* AgMg (B₂) (Mg richness: 0): PBE surface energies in the Wulff construction share of {100} facets 2.45 %, area fraction of the dominant facets 54.1 %
* Bi₂ZnTiO₆ (bismuth zinc titanate) in I4mm: r²SCAN+rVV10 net magnetic moment μ 0.00 μB/atom